DFT results

defect complex of an oxygen vacancy and an added nitrogen atom near the a-SiO2/a-InGaZnO4 heterointerface, at a depth of 3.3 Å in amorphous InGaZnO4 from interface 1 by r²SCAN (remark: one site in one model; includes a wider rearrangement of the stack; a lower structure may be missing; the passivant doesn't stay bonded at the defect; an unsure charge correction; its depth differs with its charge; not checked against measurements) -> ΔE of the passivation reaction with N2 molecules as reference, EF = midgap of a-InGaZnO4 (ΔE < 0 exothermic) 1.68 eV, passivation reaction energy with NH3 as source and 3/2 H2 as by-product, EF at mid-gap of amorphous InGaZnO4 (negative if exothermic) 2.67 eV
defect complex of an oxygen vacancy and an added nitrogen atom near the a-Al2O3/a-InGa3Zn2O8 heterointerface, at a depth of 1.2 Å in amorphous Al2O3 from interface 1 by HISS (remark: one site in one model; a nearby site is lower; a lower state of another sort isn't counted; includes a wider rearrangement of the stack; a lower structure may be missing; not checked against measurements) -> ΔE of the passivation reaction with N2 molecules as reference, EF = midgap of a-InGa3Zn2O8 (ΔE < 0 exothermic) 2.63 eV, passivation reaction energy with NH3 as source and 3/2 H2 as by-product, EF at mid-gap of amorphous InGa3Zn2O8 (negative if exothermic) 3.86 eV
O vacancy with added N near the interface of amorphous HfO2 on monolayer WSe2, at a depth of 2.0 Å in amorphous HfO2 from interface 1 by r²SCAN+rVV10 (remark: one site in one model; the defect moves or rebonds away from this site; includes a wider rearrangement of the stack; a lower structure may be missing; not checked against measurements) -> passivation reaction energy (negative if exothermic) exchanging atoms with N2 molecules (Fermi level at mid-gap of monolayer WSe2) -1.18 eV, passivation reaction energy (negative if exothermic) from NH3, releasing 3/2 H2 (Fermi level at mid-gap of monolayer WSe2) -0.18 eV
an O vacancy with added N near the interface of amorphous Al2O3 on bixbyite In2O3(001), 4.7 Å into the bixbyite In2O3 from interface 1 by HISS (remark: one site in one model; not checked against measurements) -> reaction energy ΔE for passivation with a reservoir of N2 molecules and the Fermi level in the middle of the bixbyite In2O3 band gap (exothermic if ΔE < 0) 3.05 eV, passivation reaction energy (negative if exothermic) from NH3, releasing 3/2 H2 (Fermi level at mid-gap of bixbyite In2O3) 4.28 eV
defect complex of an oxygen vacancy and an added nitrogen atom near the a-Al2O3/a-InGaZn4O7 heterointerface, at a depth of 1.9 Å in amorphous Al2O3 from interface 1 by r²SCAN (remark: one site in one model; a lower structure may be missing; includes a wider rearrangement of the stack; not checked against measurements) -> ΔE of the passivation reaction with N2 molecules as reference, EF = midgap of a-InGaZn4O7 (ΔE < 0 exothermic) 3.11 eV, passivation reaction energy with NH3 as source and 3/2 H2 as by-product, EF at mid-gap of amorphous InGaZn4O7 (negative if exothermic) 4.10 eV
defect complex of an oxygen vacancy and an added nitrogen atom near the a-HfO2/a-In3GaZn2O8 heterointerface, at a depth of 0.1 Å in amorphous HfO2 from interface 1 by r²SCAN (remark: one site in one model; a lower structure may be missing; includes a wider rearrangement of the stack; not checked against measurements) -> ΔE of the passivation reaction with N2 molecules as reference, EF = midgap of a-In3GaZn2O8 (ΔE < 0 exothermic) 2.89 eV, passivation reaction energy with NH3 as source and 3/2 H2 as by-product, EF at mid-gap of amorphous In3GaZn2O8 (negative if exothermic) 3.88 eV
defect complex of an oxygen vacancy and an added nitrogen atom near the a-Al2O3/a-InGaZnO4 heterointerface, at a depth of 1.4 Å in amorphous Al2O3 from interface 2 by r²SCAN (remark: one site in one model; a nearby site is lower; a lower state of another sort isn't counted; a lower structure may be missing; not checked against measurements) -> ΔE of the passivation reaction with N2 molecules as reference, EF = midgap of a-InGaZnO4 (ΔE < 0 exothermic) 2.27 eV, passivation reaction energy with NH3 as source and 3/2 H2 as by-product, EF at mid-gap of amorphous InGaZnO4 (negative if exothermic) 3.26 eV